Computed values

| formula | symmetry | case | theory | result |
|---|---|---|---|---|
| Mg2 Mn1 S8 Sc3 | R-3m | at a pressure of 3 GPa | DFT (LDA) | near-Fermi-level density of states (DOS, window half-width ≈ 0.4 eV) 0.234 states/eV per atom; spin polarization near the Fermi level 18.46 %; highest spin magnetic moment among all atomic sites 3.579 Bohr magnetons |
| C3 Mo1 Ta1 Ti2 | P1 | - | WC | near-Fermi-level density of states (DOS, window half-width ≈ 0.4 eV) 0.413 states/eV per atom |
| Ge8 Mo1 Ru6 W1 | R3 | - | mBEEF | near-Fermi-level density of states (DOS, window half-width ≈ 0.4 eV) 0.569 states/eV per atom |
| C10H6Cl2AuI4N2 | P-1 | -2% biaxial strain in the (001) plane | r2SCAN+D3(BJ) | near-Fermi-level density of states (DOS, window half-width ≈ 0.4 eV) 0.112 states/eV per atom; E_strain 0.721 meV per atom; avg. in-plane stress (+ = tension) -0.316 GPa |